DFT results

r²SCAN+rVV10 predicts that an isolated slab with 6 metal-atom layers built from bulk P21/c HfO2 in the (010) orientation (adsorbate: O as peroxide, atoms added per face per cell: 1, cell area: 26 Å²) (remark: not checked against measurements) has a surface energy (mean of both faces, relative to the crystal and free O2 at 0 K) of 1.70 J/m², an energy relative to the bulk monoclinic (P21/c) phase and free O2 at 0 K of 464.5 meV per cation, an energy change from the bare film (per O added as a peroxide, taking up O2, negative if favorable) of -0.166 eV, a magnitude of the difference between its faces' vacuum levels of 0.00 eV and a change in ionisation energy from the bare film (from the bulk band edge, mean of both faces) of -0.11 eV.

r²SCAN+rVV10 gives a polar o-phase (Pca21) ZrO2 (011) film with 8 layers of metal ions and vacuum on both sides (polar axis along c, N substituted for O on the positive face and F for O on the negative face, 1 of each per 38 Å² cell) (remark: not checked against measurements) a surface energy (mean of both faces, relative to the crystal and free HF and NH3 and H2O at 0 K) of 1.95 J/m², an energy relative to the bulk monoclinic (P21/c) phase and free HF and NH3 and H2O at 0 K of 611.2 meV per cation, an energy of the crystal that it was cut from relative to the bulk monoclinic (P21/c) phase of 34.8 meV per cation and a vacuum level at the polarization's positive face minus that at its negative face of -0.03 eV.

PBEsol on r²SCAN+rVV10 geometries predicts that an isolated slab with 3 metal-atom layers built from bulk P21/c Hf0.5Zr0.5O2 in the (110) orientation (clean surfaces, Hf and Zr occupying alternate lattice planes) (remark: not checked against measurements; it may have no barrier to the lower form; only metastable) has a surface energy (mean of both faces) of 1.80 J/m², an energy relative to the bulk monoclinic (P21/c) phase of 1430.7 meV per cation and a magnitude of the difference between its faces' vacuum levels of 0.03 eV.